Compound & Case & Theory & Remark & Result \\
\hline
Ga–Ag pair (neutral atoms, isolated) & vs. E$_{cm}$, classical scattering on the repulsive part of V(r), lowest state found & scalar-relativistic PBE0 & not checked against measurements & momentum transfer cross-section σ$_{mt}$ at a collision energy of 100 eV 4.40 Å²; momentum transfer cross-section σ$_{mt}$ at a collision energy of 300 eV 2.82 Å²; momentum transfer cross-section σ$_{mt}$ at a collision energy of 1000 eV 1.52 Å²; momentum transfer cross-section σ$_{mt}$ at a collision energy of 3000 eV 0.813 Å² \\
He–Ni pair (neutral atoms, isolated) & vs. E$_{cm}$, classical scattering on the repulsive part of V(r), lowest state found & scalar-relativistic CCSD(T) & not checked against measurements; less sure, as one determinant describes the pair poorly & momentum transfer cross-section σ$_{mt}$ at a collision energy of 100 eV 1.11 Å²; momentum transfer cross-section σ$_{mt}$ at a collision energy of 300 eV 0.545 Å²; momentum transfer cross-section σ$_{mt}$ at a collision energy of 1000 eV 0.222 Å²; momentum transfer cross-section σ$_{mt}$ at a collision energy of 3000 eV 0.0792 Å² \\
Sb–Hf pair (neutral atoms, isolated) & vs. E$_{cm}$, classical scattering on the repulsive part of V(r), lowest state found & scalar-relativistic r²SCAN & not checked against measurements & momentum transfer cross-section σ$_{mt}$ at a collision energy of 100 eV 5.62 Å²; momentum transfer cross-section σ$_{mt}$ at a collision energy of 300 eV 3.60 Å²; momentum transfer cross-section σ$_{mt}$ at a collision energy of 1000 eV 2.05 Å²; momentum transfer cross-section σ$_{mt}$ at a collision energy of 3000 eV 1.15 Å² \\
V–Xe pair (neutral atoms, isolated) & vs. E$_{cm}$, classical scattering on the repulsive part of V(r), lowest state found & scalar-relativistic MP2 & not checked against measurements & momentum transfer cross-section σ$_{mt}$ at a collision energy of 100 eV 4.82 Å²; momentum transfer cross-section σ$_{mt}$ at a collision energy of 300 eV 2.93 Å²; momentum transfer cross-section σ$_{mt}$ at a collision energy of 1000 eV 1.50 Å²; momentum transfer cross-section σ$_{mt}$ at a collision energy of 3000 eV 0.774 Å² \\
B–Cd pair (neutral atoms, isolated) & vs. E$_{cm}$, classical scattering on the repulsive part of V(r), lowest state found & scalar-relativistic LDA & not checked against measurements & momentum transfer cross-section σ$_{mt}$ at a collision energy of 100 eV 2.46 Å²; momentum transfer cross-section σ$_{mt}$ at a collision energy of 300 eV 1.41 Å²; momentum transfer cross-section σ$_{mt}$ at a collision energy of 1000 eV 0.656 Å²; momentum transfer cross-section σ$_{mt}$ at a collision energy of 3000 eV 0.280 Å² \\
Tc–Cd pair (neutral atoms, isolated) & vs. E$_{cm}$, classical scattering on the repulsive part of V(r), lowest state found & scalar-relativistic r²SCAN & not checked against measurements & momentum transfer cross-section σ$_{mt}$ at a collision energy of 100 eV 5.11 Å²; momentum transfer cross-section σ$_{mt}$ at a collision energy of 300 eV 3.21 Å²; momentum transfer cross-section σ$_{mt}$ at a collision energy of 1000 eV 1.84 Å²; momentum transfer cross-section σ$_{mt}$ at a collision energy of 3000 eV 1.01 Å² \\
Be–Rb pair (neutral atoms, isolated) & vs. E$_{cm}$, classical scattering on the repulsive part of V(r), lowest state found & scalar-relativistic LDA & not checked against measurements & momentum transfer cross-section σ$_{mt}$ at a collision energy of 100 eV 2.40 Å²; momentum transfer cross-section σ$_{mt}$ at a collision energy of 300 eV 1.20 Å²; momentum transfer cross-section σ$_{mt}$ at a collision energy of 1000 eV 0.504 Å²; momentum transfer cross-section σ$_{mt}$ at a collision energy of 3000 eV 0.192 Å² \\
Ca–Nb pair (neutral atoms, isolated) & vs. E$_{cm}$, classical scattering on the repulsive part of V(r), lowest state found & scalar-relativistic MP2 & not checked against measurements; less sure, as one determinant describes the pair poorly & momentum transfer cross-section σ$_{mt}$ at a collision energy of 100 eV 4.05 Å²; momentum transfer cross-section σ$_{mt}$ at a collision energy of 300 eV 2.47 Å²; momentum transfer cross-section σ$_{mt}$ at a collision energy of 1000 eV 1.30 Å² \\
N–Ta pair (neutral atoms, isolated) & vs. E$_{cm}$, classical scattering on the repulsive part of V(r), lowest state found & scalar-relativistic CCSD(T) & not checked against measurements; less sure, as one determinant describes the pair poorly & momentum transfer cross-section σ$_{mt}$ at a collision energy of 300 eV 1.65 Å²; momentum transfer cross-section σ$_{mt}$ at a collision energy of 1000 eV 0.848 Å²; momentum transfer cross-section σ$_{mt}$ at a collision energy of 3000 eV 0.405 Å² \\
an isolated pair of neutral P and Y atoms & lowest electronic state found, classical scattering by the repulsive part of the potential, by centre-of-mass energy & scalar-relativistic MP2 & not checked against measurements; less sure, as one determinant describes the pair poorly & momentum transfer cross-section σ$_{mt}$ at a collision energy of 100 eV 3.98 Å²; momentum transfer cross-section σ$_{mt}$ at a collision energy of 300 eV 2.35 Å²; momentum transfer cross-section σ$_{mt}$ at a collision energy of 1000 eV 1.11 Å²; momentum transfer cross-section σ$_{mt}$ at a collision energy of 3000 eV 0.528 Å² \\
Ga–In pair (neutral atoms, isolated) & vs. E$_{cm}$, classical scattering on the repulsive part of V(r), lowest state found & scalar-relativistic MP2 & not checked against measurements & momentum transfer cross-section σ$_{mt}$ at a collision energy of 100 eV 4.46 Å²; momentum transfer cross-section σ$_{mt}$ at a collision energy of 300 eV 2.89 Å² \\
an isolated pair of neutral Zn and Mo atoms & lowest electronic state found, classical scattering by the repulsive part of the potential, by centre-of-mass energy & scalar-relativistic MP2 & not checked against measurements & momentum transfer cross-section σ$_{mt}$ at a collision energy of 100 eV 4.13 Å²; momentum transfer cross-section σ$_{mt}$ at a collision energy of 300 eV 2.55 Å²; momentum transfer cross-section σ$_{mt}$ at a collision energy of 1000 eV 1.41 Å²; momentum transfer cross-section σ$_{mt}$ at a collision energy of 3000 eV 0.764 Å² \\
Be–Se pair (neutral atoms, isolated) & vs. E$_{cm}$, classical scattering on the repulsive part of V(r), lowest state found & scalar-relativistic r²SCAN & not checked against measurements & momentum transfer cross-section σ$_{mt}$ at a collision energy of 100 eV 2.04 Å²; momentum transfer cross-section σ$_{mt}$ at a collision energy of 300 eV 1.05 Å²; momentum transfer cross-section σ$_{mt}$ at a collision energy of 1000 eV 0.457 Å²; momentum transfer cross-section σ$_{mt}$ at a collision energy of 3000 eV 0.174 Å² \\
an isolated pair of neutral Mo and I atoms & lowest electronic state found, classical scattering by the repulsive part of the potential, by centre-of-mass energy & scalar-relativistic CCSD(T) & not checked against measurements & momentum transfer cross-section σ$_{mt}$ at a collision energy of 100 eV 5.68 Å²; momentum transfer cross-section σ$_{mt}$ at a collision energy of 300 eV 3.57 Å²; momentum transfer cross-section σ$_{mt}$ at a collision energy of 1000 eV 1.94 Å²; momentum transfer cross-section σ$_{mt}$ at a collision energy of 3000 eV 1.05 Å² \\
an isolated pair of neutral He and Se atoms & lowest electronic state found, classical scattering by the repulsive part of the potential, by centre-of-mass energy & scalar-relativistic MP2 & not checked against measurements & momentum transfer cross-section σ$_{mt}$ at a collision energy of 100 eV 1.36 Å²; momentum transfer cross-section σ$_{mt}$ at a collision energy of 300 eV 0.676 Å²; momentum transfer cross-section σ$_{mt}$ at a collision energy of 1000 eV 0.253 Å²; momentum transfer cross-section σ$_{mt}$ at a collision energy of 3000 eV 0.0912 Å² \\
Hg–Tl pair (neutral atoms, isolated) & vs. E$_{cm}$, classical scattering on the repulsive part of V(r), lowest state found & scalar-relativistic CCSD(T) & not checked against measurements & momentum transfer cross-section σ$_{mt}$ at a collision energy of 100 eV 6.33 Å²; momentum transfer cross-section σ$_{mt}$ at a collision energy of 300 eV 4.20 Å² \\
K–Ru pair (neutral atoms, isolated) & vs. E$_{cm}$, classical scattering on the repulsive part of V(r), lowest state found & scalar-relativistic CCSD(T) & not checked against measurements; less sure, as one determinant describes the pair poorly & momentum transfer cross-section σ$_{mt}$ at a collision energy of 100 eV 3.89 Å²; momentum transfer cross-section σ$_{mt}$ at a collision energy of 300 eV 2.41 Å²; momentum transfer cross-section σ$_{mt}$ at a collision energy of 1000 eV 1.30 Å²; momentum transfer cross-section σ$_{mt}$ at a collision energy of 3000 eV 0.639 Å² \\
Ni–As pair (neutral atoms, isolated) & vs. E$_{cm}$, classical scattering on the repulsive part of V(r), lowest state found & scalar-relativistic PBE0 & not checked against measurements & momentum transfer cross-section σ$_{mt}$ at a collision energy of 100 eV 3.55 Å²; momentum transfer cross-section σ$_{mt}$ at a collision energy of 300 eV 2.29 Å²; momentum transfer cross-section σ$_{mt}$ at a collision energy of 1000 eV 1.25 Å²; momentum transfer cross-section σ$_{mt}$ at a collision energy of 3000 eV 0.631 Å² \\
Ag–Pb pair (neutral atoms, isolated) & vs. E$_{cm}$, classical scattering on the repulsive part of V(r), lowest state found & scalar-relativistic CCSD(T) & not checked against measurements & momentum transfer cross-section σ$_{mt}$ at a collision energy of 100 eV 5.82 Å²; momentum transfer cross-section σ$_{mt}$ at a collision energy of 300 eV 3.85 Å² \\
Tc–Ag pair (neutral atoms, isolated) & vs. E$_{cm}$, classical scattering on the repulsive part of V(r), lowest state found & scalar-relativistic ωB97M-V & not checked against measurements & momentum transfer cross-section σ$_{mt}$ at a collision energy of 100 eV 4.85 Å²; momentum transfer cross-section σ$_{mt}$ at a collision energy of 300 eV 3.12 Å²; momentum transfer cross-section σ$_{mt}$ at a collision energy of 1000 eV 1.82 Å²; momentum transfer cross-section σ$_{mt}$ at a collision energy of 3000 eV 0.994 Å² \\
an isolated pair of neutral Ir and Hg atoms & lowest electronic state found, classical scattering by the repulsive part of the potential, by centre-of-mass energy & scalar-relativistic Hartree-Fock & not checked against measurements & momentum transfer cross-section σ$_{mt}$ at a collision energy of 100 eV 6.00 Å²; momentum transfer cross-section σ$_{mt}$ at a collision energy of 300 eV 3.91 Å²; momentum transfer cross-section σ$_{mt}$ at a collision energy of 1000 eV 2.31 Å²; momentum transfer cross-section σ$_{mt}$ at a collision energy of 3000 eV 1.35 Å² \\
Ga–Os pair (neutral atoms, isolated) & vs. E$_{cm}$, classical scattering on the repulsive part of V(r), lowest state found & scalar-relativistic ωB97M-V & not checked against measurements & momentum transfer cross-section σ$_{mt}$ at a collision energy of 100 eV 4.53 Å²; momentum transfer cross-section σ$_{mt}$ at a collision energy of 300 eV 2.90 Å²; momentum transfer cross-section σ$_{mt}$ at a collision energy of 1000 eV 1.66 Å²; momentum transfer cross-section σ$_{mt}$ at a collision energy of 3000 eV 0.937 Å² \\
As–In pair (neutral atoms, isolated) & vs. E$_{cm}$, classical scattering on the repulsive part of V(r), lowest state found & scalar-relativistic Hartree-Fock & not checked against measurements & momentum transfer cross-section σ$_{mt}$ at a collision energy of 100 eV 4.61 Å²; momentum transfer cross-section σ$_{mt}$ at a collision energy of 300 eV 2.96 Å²; momentum transfer cross-section σ$_{mt}$ at a collision energy of 1000 eV 1.66 Å²; momentum transfer cross-section σ$_{mt}$ at a collision energy of 3000 eV 0.864 Å² \\
H–K pair (neutral atoms, isolated) & vs. E$_{cm}$, classical scattering on the repulsive part of V(r), lowest state found & scalar-relativistic CCSD(T) & not checked against measurements & momentum transfer cross-section σ$_{mt}$ at a collision energy of 100 eV 0.835 Å² \\